{"formula": "GeSb₂Se₄", "case": "2D slab", "xc": "PW91", "remark": "doubtful", "E_vac − E_CBM [eV]": 4.92}
{"formula": "ordered MoSe₁.₇₅S₀.₂₅", "case": "2D slab, in-plane strain: +1%, biaxial", "xc": "HSE06@PBE", "remark": "doubtful", "E_vac − E_CBM [eV]": 3.45}
{"formula": "PtSnSe₄", "case": "2D slab", "xc": "RPBE", "E_vac − E_CBM [eV]": 4.49}
{"formula": "CrBr₃", "case": "2D slab", "xc": "r²SCAN", "E_vac − E_CBM [eV]": 4.86}